Simulation summary

formula, case, method, remark, result
α-cristobalite SiO2(101) surface with 4.9 single silanol groups per nm², "band of the torsion of CH3 bonded to C (one mode per cell) at the reacting site after the step O-H* + Si(nPr)Cl3 → O-Si(nPr)Cl2* + HCl, 1.6 nm² cell", DFT (PBEsol), "not checked against measurements; the product may have lower forms; less sure, as it couples to atoms that were held; rough, from few k-points", "infrared intensity (per cell, summed over both in-plane directions) 0.4 km/mol"
Si(100)-2×1 saturated with one OH and one H per dimer (OH groups aligned on one side of the row), "band of the umbrella of CH3 bonded to C (mixed with the wag of CH2 bonded to C and N; 3 modes per cell) at the reacting site after the step O-H* + Hf(NEtMe)4 → O-Hf(NEtMe)3* + HNEtMe, 1.2 nm² cell", r2SCAN+rVV10, "not checked against measurements; this method's intensities are noisy on Si and Ge, and weak ones by twofold or more; the product may have lower forms", "infrared intensity (per cell, field normal to the surface) 6.5 km/mol"